First-principles data

* vacancy on the Ga site near the interface of Al$_{2}$O$_{3}$ and As-terminated In$_{0.5}$Ga$_{0.5}$As (001), 2.4 Å into the In0.5Ga0.5As from interface 2, the lower As-terminated (001) face of In0.5Ga0.5As against Al2O3, at a site bonded to 4 As: DFT-HSE06 (remark: one site in one model; shallow levels aren't counted; the defect moves or rebonds away from this site) sole stable charge state within the In$_{0.5}$Ga$_{0.5}$As band gap 1 e